First-principles data

DFT-HSE06 gives spinel nickel germanate (+2% biaxial strain in the (001) plane, other dimensions held) (remark: without LO-TO splitting) a highest zone-center phonon frequency of 733 cm⁻¹.

DFT-PBEsol gives Sn₂Pd₂Sr (C2/m) a formation energy of -0.73 eV per atom.

SCAN+rVV10 gives Sn₆Si₅Ge (Cm) a calculated band gap of 0.42 eV.

DFT-PBEsol predicts that Zn₂Mg₃S₃Se₂ (R3m) has a mean electron effective mass of 0.16 electron masses.